## SnGe₂SiO₈ (No. 44), at 4 gigapascals
DFT (LDA) results
calculated band gap: 2.19 eV